Q: What does r2SCAN+rVV10 on rescaled r2SCAN geometries give for a F interstitial in orthorhombic Ni2Si (Pnma) (energetically preferred site, F with 1 Si and 3 Ni neighbors, HF as the F source, H2 released) (remark: not checked against measurements)?
A: The heat of solution without zero-point correction is 3.86 eV and the ZPE-corrected solution energy (ZPE from r2SCAN) is 3.80 eV.

Task: estimate the r2SCAN result for a Cl interstitial in cubic PtAl2 (Fm-3m) (most stable site, Cl next to 3 Pt and 4 Al, host Al displaced off the lattice sites, Cl taken from HCl with release of H2) (remark: not checked against measurements; a lower, broken-up form of the interstitial isn't counted).
Answer: heat of solution without zero-point correction 3.34 eV and heat of solution with zero-point correction 3.32 eV

Task: estimate the rev-vdW-DF2 on r2SCAN+rVV10 geometries result for one Xe atom in amorphous sp² network of BN (lowest-energy site in one cell, centered 2.82 Å from the nearest atom of the pristine glass, shortest contact Xe–N 3.09 Å) (remark: not checked against measurements; the glass is a bond-switching model).
Answer: energy of solution from the gas phase (negative if energetically favourable) 0.38 eV

Q: What does r2SCAN give for interstitial Cd in a-SiN:H with 20 at.% H (net charge +1, Fermi energy at midgap, cell average over ground-state sites) (remark: not checked against measurements; the glass is a bond-switching model; the guest binds to a flaw of the glass in some cells)?
A: The formation energy with μ_Cd = E(bulk Cd) is 2.11 eV and the incorporation energy relative to an isolated Cd atom is 1.04 eV.

Task: estimate the PBE0-D3(BJ) on r2SCAN+rVV10 geometries result for one NO molecule in organosilicate glass (SiCOH) with CH3/Si = 1/3 (Si30C10O55H30 model) (lowest-energy site in one cell, centered 2.81 Å from the nearest atom of the pristine glass, shortest contact O–H 2.53 Å) (remark: not checked against measurements; the glass is a bond-switching model; the search can miss sites where the gas takes an electron or reacts).
Answer: energy of solution from the gas phase (negative if energetically favourable) -0.23 eV

Task: estimate the r2SCAN result for a substitutional Ta impurity in hexagonal Re (P63/mmc) (remark: not checked against measurements).
Answer: heat of solution of Ta from bulk tantalum 0.48 eV

Q: What does RPBE on r2SCAN geometries give for a Sn dopant on a Ti site in hexagonal Ti5Si3 (P63/mcm) (lowest-energy inequivalent site, rich limits bounded by the elemental phases or spontaneous vacancy formation, competing compounds not considered) (remark: not checked against measurements)?
A: The solution energy of Sn under Ti-rich conditions, relative to bulk Sn is 2.11 eV and the solution energy of Sn under Si-rich conditions, relative to bulk Sn is 0.91 eV.

Task: estimate the PBEsol on rescaled r2SCAN geometries result for H at a vacancy trap on the N sublattice of trigonal Nb2N (P-31m) (most favorable of the nonequivalent N sites, H in 6-fold Nb coordination, counting the cost of creating the vacancy, chemical potentials of H from gaseous H2 and of N from its elemental phase) (remark: not checked against measurements).
Answer: heat of solution without zero-point correction 2.98 eV and ZPE-corrected solution energy (ZPE from r2SCAN) 3.00 eV

Task: estimate the PBEsol on r2SCAN geometries result for amorphous SiO2 (densified) containing one interstitial Mg atom (total cell charge 0, mean over cells of the lowest-energy site) (remark: not checked against measurements; the glass is a bond-switching model).
Answer: formation energy with μ_Mg = E(bulk Mg) 0.47 eV and incorporation energy relative to an isolated Mg atom -1.24 eV

Task: estimate the RPBE on rescaled r2SCAN geometries result for P trapped at a vacancy of Ti in TiSi2 (Fddd) (P next to 7 Si and 4 Ti, one Si atom moved from its own site to a site of Ti, including the vacancy's formation, P taken from P2 gas, removed Ti referred to the pure element) (remark: not checked against measurements).
Answer: heat of solution without zero-point correction 3.23 eV and ZPE-corrected solution energy (ZPE from r2SCAN) 3.26 eV

Q: What does RPBE on r2SCAN geometries give for Mo on Ta's site in TaSi2 (P6222) (remark: not checked against measurements)?
A: The defect formation energy of dissolved Mo, chemical potentials fixed by bulk Mo and bulk Ta is 0.17 eV.

Task: estimate the r2SCAN+rVV10 on rescaled r2SCAN geometries result for F trapped at a vacancy of Al in Mo3Al (Pm-3n) (F next to 5 Mo, including the vacancy's formation, F taken from F2 gas, removed Al referred to the pure element) (remark: not checked against measurements).
Answer: heat of solution without zero-point correction 2.25 eV and ZPE-corrected solution energy (ZPE from r2SCAN) 2.27 eV